Simulation summary

formula; symmetry; system; theory; remark; result
amorphous ternary oxide containing indium and zinc in a mole ratio of 1 to 3; -; "Zn atom (bonded to 4 O; 2.64 Å from the defect) at an O vacancy (charge 0; the missing O was bonded to 2 In and 1 Zn; nearest metals In at 2.0 Å, In at 2.1 Å, Zn at 2.6 Å, Zn at 2.8 Å and Zn at 3.4 Å)"; HSE06 on r²SCAN geometries; "such values missed their lab check; a learned potential made the glass; it may ionize in a larger cell"; ⁶⁷Zn quadrupolar coupling constant C_Q 32.4 MHz
monoclinic HfO2(001) on amorphous SiO2; -; "O atom (bonded to 2 Si at 1.62 to 1.65 Å with an angle of 109°; 5.3 Å from the defect's centre; 2.0 Å into the amorphous SiO2 from the interface) at an O vacancy (charge 0; 6.2 Å into the amorphous SiO2 from the interface) in a stack"; HSE06 ΔSCF; "atoms' shifts narrowly missed their lab check; one small model of the interface; includes this model's interface dipole"; EB(O 1s) − mean EB(O 1s, interior of defect-free monoclinic HfO2) 1.58 eV
reaction SiH3Cl* → SiH2Cl* + H* on Si-terminated MnP-type RhSi(011) (axes b < a < c) precovered with 4.4 PF3 per nm²; -; 1.58 nm² surface supercell; harmonic transition-state theory on rev-vdW-DF2; this method missed its lab check on clean surfaces' barriers; log10 kb (s⁻¹ per site, unit coverages) at 300 °C 7.5
rhombohedral Bi2Se3; R-3m; Sb on Bi's site; HSE06; -; "r_min(Sb–Se), charge state q = 0 2.72 Å; Δr(Sb) from the lattice site, q = 0 0.00 Å"
N on O's site in amorphous InGaZnO4; -; at an O site originally bonded to Ga at 1.88 Å, Ga at 1.96 Å, Zn at 2.08 Å, In at 2.28 Å; DD-PBE0; "a learned potential made the glass; not checked against measurements, and a related check on crystals missed; a single hole may be bound too weakly; one site in one model; includes a lasting rearrangement of the glass"; "(+/0) level's depth below the conduction band minimum 0.71 eV; (+/0) level relative to the valence band maximum 2.88 eV"
α-cristobalite SiO2(101) with 4.9 single silanols per nm²; -; band of the antisymmetric C-H stretch of CH2 bonded to C and Zn (one mode per cell) at the reacting site after the step O-SiMe3* + ZnEt2 → O-ZnEt* + SiMe3Et (earlier: SiMe3(NMe2) binds at O-H and loses NMe2 as HNMe2), 1.6 nm² cell; rev-vdW-DF2; the product may have lower forms; mean internuclear distance r of the bonds taking part in the stretch 1.105 Å
ordered Hf0.5Zr0.5O2; Pc, #7; hydrogen interstitial defect next to an yttrium-for-hafnium substitution, polar orthorhombic phase, alternating Hf/Zr (001) layers, charge state 0; r2SCAN; such values missed their lab check; "initial-state O 1s BE shift vs. pristine bulk (one atom, 3.1 Å from defect center) -0.03 eV; initial-state O 1s BE shift vs. pristine bulk (one atom, 3.2 Å from defect center) -0.01 eV; initial-state O 1s core-level binding-energy shift relative to the perfect crystal (single atom 3.4 Å from the defect center, lower value of the 2 inequivalent sites at that distance) -0.20 eV; initial-state O 1s core-level binding energy shift relative to the pristine crystal for an atom 3.4 Å from the defect center (higher value of 2 inequivalent site types at that distance) -0.13 eV; initial-state O 1s BE shift vs. pristine bulk (one atom, 3.5 Å from defect center) 0.02 eV; initial-state O 1s BE shift vs. pristine bulk (one atom, 4.7 Å from defect center) 0.18 eV"
4H-SiC; -; vanadium-for-silicon substitution next to a boron-for-carbon substitution, 4H polytype, charge -1, spin 1/2, on the quasi-cubic site of C and the quasi-cubic site of Si, about Cs symmetry, nucleus: Si with 4 C at 1.85 to 1.89 Å, 3.1 Å from the atom with the most spin, mean of 2 alike; PBEsol on HSE06 geometries; "a mean over unlike nuclei or directions; sensitive to the k-mesh; the isotropic part lacks core polarization"; "²⁹Si isotropic hf coupling (Axx + Ayy + Azz)/3 -40.4 MHz; anisotropic HF interaction constant b for ²⁹Si (defined by A∥ = a + 2b) -1.68 MHz"
AlN; -; native nitrogen interstitial next to a zirconium-for-aluminum substitution, charge -2, atom: Al with 5 N at 1.94 to 2.01 Å, 1.9 Å from the defect; r2SCAN; -; "Al Bader charge q (ground state) 2.42 e; defect-induced change in the Bader charge on aluminum 0.02 e"
reactant complex of the gas-phase silylation MoH2Cp2 + Si2Cl6 → MoH(SiCl3)Cp2 + SiHCl3; -; spin multiplicity 1; PBE0-D3(BJ)//ωB97X-D3(BJ); not checked against measurements; 298 K enthalpy referenced to the isolated reactants -20.7 kJ mol⁻¹
atomic I adsorbed on Si-terminated CoSi2(111) precovered with 4.0 (Cp) per nm²; -; 1.49 nm² cell; optB88-vdW//rev-vdW-DF2; "the same calculation in rev-vdW-DF2 missed its lab check on clean surfaces; the layer rearranges into a higher form than its reference, and a lower one may exist; the layer has a lower arrangement that the search missed"; adsorption energy E_ads (negative = bound) -2.30 eV
β-Si3N4(0001) with NH2 and NH coverages of 6.0 and 6.0 nm⁻²; -; "band of the antisymmetric Si-N stretch of NH2 bonded to two Si (one mode per cell) at the reacting site before the step N-MoF5* + NH3 → N-MoF4(NH2)* + HF (earlier: MoF6 binds at N-H and loses F as HF; one surface proton had also moved), 1.5 nm² supercell"; r²SCAN+rVV10; "such values missed their lab check in r2SCAN+rVV10; less sure, as it couples to atoms that were held"; harmonic vibrational wavenumber ν̃ 731 cm^-1